DFT results

Compound, Symmetry, System, Theory, Remark, Result, measured
Y2IrPd3Ga4, P-4m2, -, DFT (r2SCAN), -, density of electronic states g(E) within roughly 0.4 eV on either side of the Fermi level 0.515 states/eV per atom, -
LaThPt4Si4, C2/m, "As substituting for Si (site 2 of 2), 1 in 12", DFT (PBEsol), -, density of electronic states g(E) within roughly 0.4 eV on either side of the Fermi level 0.421 states/eV per atom, -
Zr5Ga2C3, C2/m, -, SCAN+rVV10, -, density of electronic states g(E) within roughly 0.4 eV on either side of the Fermi level 0.298 states/eV per atom, -
CoNi2Cu3Al6, Cmmm, -, HISS, -, density of electronic states g(E) within roughly 0.4 eV on either side of the Fermi level 0.184 states/eV per atom; spin polarisation in the vicinity of the Fermi level -16.49 %; largest on-site spin moment 1.466 μB, -
Ba2CaBiO6, R-3, -, v2-sregTM, -, density of electronic states g(E) within roughly 0.4 eV on either side of the Fermi level 0.847 states/eV per atom, -
MnCo2Ge, I4/mmm, -, DFT (PBEsol), -, density of electronic states g(E) within roughly 0.4 eV on either side of the Fermi level 0.400 states/eV per atom; spin polarisation in the vicinity of the Fermi level 62.59 %; Hill shear modulus 103.1 GPa; Young's modulus E in the Hill approximation 268.4 GPa; elastic modulus C11 391.5 GPa; elastic modulus C12 102.5 GPa, -
ScHfRhZn, P4mm, "Al_{Zn}, on 1 of 8 sublattice sites", DFT (r2SCAN), -, density of electronic states g(E) within roughly 0.4 eV on either side of the Fermi level 0.592 states/eV per atom, -
Heusler Mn2VAl, -, -, vdW-DF-cx, doubtful, density of electronic states g(E) within roughly 0.4 eV on either side of the Fermi level 0.718 states/eV per atom; spin polarisation in the vicinity of the Fermi level -73.33 %; largest on-site spin moment 1.311 μB, "ordered moment 1.5 μB (L21, for Mn, 298 K, neutron powder diffraction)"
CaNiGa4, Pmma, -, DFT (r2SCAN), -, density of electronic states g(E) within roughly 0.4 eV on either side of the Fermi level 0.302 states/eV per atom, -
Au8Ag3Al2, Cmmm, -, r2SCAN+SOC, -, density of electronic states g(E) within roughly 0.4 eV on either side of the Fermi level 0.301 states/eV per atom, -
HfRuPdGa, I-4m2, "Zr substituting for Hf, 1 in 8", HSE12, -, density of electronic states g(E) within roughly 0.4 eV on either side of the Fermi level 0.200 states/eV per atom, -
PtPd2Te4Se2, Cm, "Cl_{Se} (next to 3 Pd), on 1 of 6 sublattice sites", LAK, "doubtful: the average over energy may be far from the value at the Fermi level itself, and can even change the other way", density of electronic states g(E) within roughly 0.4 eV on either side of the Fermi level 0.361 states/eV per atom, -
Mg3Zr, P4/mmm, "Kr_{i}^0, supercell size: 48 atoms", SOGGA, -, density of electronic states g(E) within roughly 0.4 eV on either side of the Fermi level 0.578 states/eV per atom, -
Sr2CuO3, Immm, "Nb_{Cu}, on 1 of 5 sublattice sites", DFT (r2SCAN), -, density of electronic states g(E) within roughly 0.4 eV on either side of the Fermi level 0.165 states/eV per atom, -
Ba2AuCu, Pmc21, "V_{Cu}^0, supercell size: 32 atoms", DFT (r2SCAN), -, density of electronic states g(E) within roughly 0.4 eV on either side of the Fermi level 0.686 states/eV per atom, -
Pt2Si, P31m, -, rev-vdW-DF2, -, density of electronic states g(E) within roughly 0.4 eV on either side of the Fermi level 0.219 states/eV per atom, -